When orthorhombic yttrium orthoferrite(001) (7.7 Å thick film) is calculated with GGA-PBEsol, the surface energy γ is 1.2 J/m².
We ran PET-OMAD-S (machine-learned potential) on Zr2Mo2C3(11-20) (R3m) (7.9 Å thick film) and found that its surface energy γ is 2.7 J/m².
When MgTi4N5(001) (Immm) (14.9 Å thick film) is calculated with SevenNet-l3i5 (machine-learned potential), the surface energy γ is 2.5 J/m².
When the (110) surface of TiTaMoRh (F-43m) (11.1 Å film) is calculated with r²SCAN, the surface energy γ is 2.7 J/m².
We ran GGA-PBEsol on MnTiVS4(010) (Cm) (8.1 Å thick film) (remark: doubtful) and found that its surface energy γ is 1.0 J/m².
We ran OFR2 on the (010) surface plane of strontium orthogermanate (Sr2GeO4) (Fddd) (7.8 Å thick film) (remark: doubtful: it includes the strain energy of another functional's geometry) and found that its surface energy γ is 1.1 J/m².
When CaLaS2(110) (P4/mmm) (17.2 Å thick film) is calculated with SevenNet-l3i5 (machine-learned potential), the surface energy γ is 0.4 J/m².
When the (11-20) surface of Sc2InS (R3m) (3.5 Å film) is calculated with MACE-MPA-0 (machine-learned potential), the surface energy γ is 1.0 J/m².
We ran r²SCAN on ZrAsS(100) (Immm) (5.4 Å thick film) and found that its surface energy γ is 1.2 J/m².
When the (11-20) surface of CsLaSTe (R3m) (4.5 Å film) is calculated with r²SCAN, the surface energy γ is 0.4 J/m².
When TaNi5(100) (C2/m) (11.4 Å thick film) is calculated with PET-OMat-S (machine-learned potential), the surface energy γ is 2.4 J/m².
When the (100) surface of GdCuOSe (P4/nmm) (5.8 Å film) is calculated with HSE (remark: doubtful: it includes the strain energy of another functional's geometry), the surface energy γ is 1.0 J/m².
When Mg8ScPt6(0001) (R-3) (10.8 Å thick film) is calculated with PET-OMAD-S (machine-learned potential), the surface energy γ is 0.9 J/m².
When the (001) surface of Hf2Nb2C3 (C2/m) (16.0 Å film) is calculated with r²SCAN, the surface energy γ is 2.4 J/m².
We ran r²SCAN on La2Pd4P3(100) (I-4m2) (8.3 Å thick film) and found that its surface energy γ is 1.4 J/m².
When IrNi2(001) (I4/mmm) (10.3 Å thick film) is calculated with HSE12 (remark: doubtful: it includes the strain energy of another functional's geometry), the surface energy γ is 2.3 J/m².
We ran r²SCAN on NiBi2O6(001) (P42/mnm) (4.9 Å thick film) and found that its surface energy γ is 1.5 J/m².
When ordered In0.25Al0.75Sb(010) (Cm) (4.4 Å thick film) is calculated with r²SCAN, the surface energy γ is 0.5 J/m².
When ScGaO3(001) (C2/c) (7.9 Å thick film) is calculated with HSE, the surface energy γ is 1.4 J/m².
When Mn2GaGe(110) (I4mm) (7.7 Å thick film) is calculated with GGA-PBEsol (remark: doubtful), the surface energy γ is 1.8 J/m².
When PbCdSnS3(11-20) (P3m1) (8.1 Å thick film) is calculated with PET-OMat-S (machine-learned potential), the surface energy γ is 0.1 J/m².
We ran MACE-MPA-0 (machine-learned potential) on Sr5CaO6(010) (C2/m) (10.8 Å thick film) and found that its surface energy γ is 1.1 J/m².
We ran HSE12s on LaPdGeP(100) (P4/nmm) (12.5 Å thick film) (remark: doubtful: it includes the strain energy of another functional's geometry) and found that its surface energy γ is 1.2 J/m².
When K2HgSnSe4(100) (I-42m) (12.0 Å thick film) is calculated with LAK (remark: doubtful: it includes the strain energy of another functional's geometry), the surface energy γ is 0.2 J/m².
When the (100) surface of WRh2Cu (I4/mmm) (3.9 Å film) is calculated with r2SCAN+SOC, the surface energy γ is 2.6 J/m².
When CsCuS(100) (Cmcm) (5.3 Å thick film) is calculated with optPBE-vdW (remark: doubtful: it includes the strain energy of another functional's geometry), the surface energy γ is 0.3 J/m².
We ran HSE on MnFe2Pt(100) (I4/mmm) (7.2 Å thick film) (remark: not the ground state; doubtful: it includes the strain energy of another functional's geometry) and found that its surface energy γ is 1.6 J/m².
We ran HSE on AuAg8(110) (I4/mmm) (18.2 Å thick film) (remark: doubtful: it includes the strain energy of another functional's geometry) and found that its surface energy γ is 0.9 J/m².
We ran HSE03 on LaCo2Ga5(010) (Immm) (17.1 Å thick film) (remark: doubtful: it includes the strain energy of another functional's geometry) and found that its surface energy γ is 1.3 J/m².
When CaAuAl2(001) (Cmcm) (7.0 Å thick film) is calculated with HSE (remark: doubtful: it includes the strain energy of another functional's geometry), the surface energy γ is 1.3 J/m².
When Sc2CuSe(001) (Cmcm) (11.6 Å thick film) is calculated with PET-OMAD-S (machine-learned potential), the surface energy γ is 1.3 J/m².
We ran HSE on ordered TaNiGe0.5Si0.5(010) (Pmc21) (21.2 Å thick film) (remark: doubtful: it includes the strain energy of another functional's geometry) and found that its surface energy γ is 2.7 J/m².